Al2AsSb (space group R3m), (11-20) face, 12.7 Å thin film by PBEsol → electron affinity (EA) 4.29 eV
MgZnO2 (space group R3m), (11-20) surface, 6.5 Å film by PBEsol+D3 → ionization energy 5.58 eV
Pd, film with its surfaces parallel to the (001) planes, thickness: approx. 14 Å by PBEsol → near-Fermi-level density of states (DOS, window half-width ≈ 0.2 eV) 2.282 states/eV per atom
Pb4SnSe5 (space group I4/mmm), (110) face, 9.1 Å thin film by PBEsol → mean nearest-neighbour distance 2.956 angstrom, distance between the top and bottom atomic planes of the slab 6.019 angstrom, minimum distance between any two atoms 2.865 angstrom
CsRb3F4 (space group Pm-3m) by AM05 (remark: doubtful) → harmonic average of the effective mass of holes over crystal directions 1.599 m0
Mg2SiGeO6 (space group Cm) by LDA → formation enthalpy -2.77 eV per atom
ZnGeN2 (space group R3m), (11-20) face, 4.8 Å thin film by PBEsol → electron affinity (EA) 5.04 eV
GaAl2AsSb2 (space group P3m1), (11-20) face, 6.4 Å thin film by HSE06@PBE → calculated min. direct gap 0.868 eV
HfTi3O8 (space group Pm), neutral O-site vacancy (site 8 of 8), supercell size: 24 atoms, reference: pure elements by optB86b-vdW (remark: doubtful: it includes the strain energy of another functional's geometry) → defect formation energy 5.97 eV
TeSe5 (space group C2) by PBE → average distance from Se to its 2 nearest neighbors 2.463 angstrom
W3MoS5Se3 (space group Cm), Bi substituting for Se (site 1 of 3), 1 in 6 by PBE+D3(BJ) → a-axis lattice constant 25.89 angstrom, cell length b 3.200 angstrom, c lattice constant 5.552 angstrom, doped-site bond distance d_avg, averaged over the 3 nearest neighbours 2.861 angstrom, volume change per atom 2.529 %
GeS2 (space group P42/nmc), two-dimensional crystal, thickness of 2 layers by HSE06@PBE → ionization energy 6.33 eV
NiFe (space group P-6m2), (11-20) surface, 3.7 Å film by PBEsol → near-Fermi-level density of states (DOS, window half-width ≈ 0.2 eV) 1.335 states/eV per atom, degree of spin polarisation around E_F -72.81 %, maximum site-projected spin moment 2.969 μ_B
Zr2Sn2S7Se (space group P3m1), Ga dopant on a Sn site (site 2 of 2), 1 of 6 replaced by LDA → calculated maximum gap around the Fermi energy 0.411 eV, calculated energy gap between occupied and unoccupied states 0.000 eV
Re2C (space group P63/mmc), Ag substituting for Re, 6.25% Ag by PBEsol → near-Fermi-level density of states (DOS, window half-width ≈ 0.4 eV) 0.363 states/eV per atom
AlIn2GaO6 (space group R3) by PBEsol → crystal density 6.587 g/cm³, mean nearest-neighbour distance 1.958 angstrom, a-axis lattice constant 5.209 angstrom, c lattice constant 13.59 angstrom, average distance from In to its 6 nearest neighbors 2.188 angstrom, average distance from Al to its 6 nearest neighbors 1.943 angstrom
SnGe (space group P63mc) by PBEsol (remark: doubtful) → near-Fermi-level density of states (DOS, window half-width ≈ 0.2 eV) 0.043 states/eV per atom
Rb2CdI3Cl (space group Immm) by PET-MAD-S 1.6 (machine-learned potential) → Debye characteristic temperature from elastic data 121.5 K
antifluorite Na2S (space group Fm-3m), (111) surface, 15.1 Å film by MACE-MPA-0 (machine-learned potential) → surface energy σ 0.31 J m-2
GaNbO4 (space group Cmmm) by HSE06@PBE → calculated electronic band gap 3.52 eV
Al8N2As4SbP (space group Fmm2) by r2SCAN → harmonic average of the effective mass of holes over crystal directions 0.322 m0, mixing energy relative to Al4NAs2Sb and Al4NAs2P in the Pmm2 structure 6.948 meV per atom
InTe (space group P63/mmc), two-dimensional crystal, 1-layer by r2SCAN+rVV10 → ionization energy 5.70 eV
RuPd2NiGe2 (space group P-4m2), (001) face, 13.0 Å thin film by LDA → calculated electronic band gap 0.00 eV
CaGa3Si (space group I4mm) by PBE → near-Fermi-level density of states (DOS, window half-width ≈ 0.4 eV) 0.290 states/eV per atom